First-principles data

1. BrF3 (space group Cmc21), +3% uniaxial strain along [001]: rev-vdW-DF2 hole conductivity effective mass (directional harmonic mean) 1.879 mₑ, E(ε) − E(0) 1.195 meV/atom, uniaxial tensile stress (negative in compression) 0.759 GPa
2. In2GaSb3 (space group P3m1): MACE-MPA-0 (machine-learned potential) G_Hill 19.28 GPa, Hill-averaged Young's modulus 50.33 GPa, elastic constant C11 74.27 GPa, elastic constant C12 29.17 GPa, elastic constant C13 24.58 GPa, elastic constant C33 82.12 GPa